## clean monoclinic HfO<sub>2</sub>(001), ordered monolayer of the phosphonic acid C11H23O3P (R-PO(OH)2 → RPO3H* + H*, R = undec-10-enyl, H* on a surface anion), 3.79 molecules per square nanometre, with 1 in the computational cell
optB88-vdW on rev-vdW-DF2 geometries results
remark: this kind of calculation missed its lab check; such changes were mostly too negative; the surface may rebuild to a lower form; includes a rearrangement of the surface
work function change upon coating (vacuum level shift, no band bending): -1.28 eV

## NiCl<sub>2</sub>(ads) → NiCl(ads) + Cl(ads) on NiSi<sub>2</sub>(111) (Si termination, Si precoverage 15.6 nm⁻²), 1.15 nm² surface supercell
optB88-vdW//rev-vdW-DF2 results
remark: this method puts whole depositions too far uphill; an adsorbed state may be short-lived; it may split as it lands
ΔE<sub>rxn</sub> (species adsorbed separately): -0.40 eV

## the gas-phase ligand exchange ReCl5 + SiH3N(CH3)2 → Re(N(CH3)2)Cl4 + SiH3Cl
transition-state theory with Eckart tunneling on ωB97M-V//ωB97X-D3(BJ) results
remark: not checked against measurements; overstated, as the saddle lies below the reactants; strong spin-orbit coupling is left out
log10 of the high-pressure-limit rate constant (cm³ molecule⁻¹ s⁻¹) at 100 °C: -15.1
log10 of the high-pressure-limit rate constant (cm³ molecule⁻¹ s⁻¹) at 200 °C: -15.3
log10 of the high-pressure-limit rate constant (cm³ molecule⁻¹ s⁻¹) at 300 °C: -15.4
log10 of the high-pressure-limit rate constant (cm³ molecule⁻¹ s⁻¹) at 400 °C: -15.5

## *SiH<sub>2</sub>Br<sub>2</sub> → *SiHBr<sub>2</sub> + *H on Mo<sub>5</sub>Si<sub>3</sub>(110) (Si-terminated)
RPBE//rev-vdW-DF2 results
remark: it probably has a faster way to split; no saddle was found on the path
barrier along the proposed path, relative to the adsorbed reactant: 0.01 eV
highest energy on the proposed pathway, relative to the vapour-phase reactant: -0.47 eV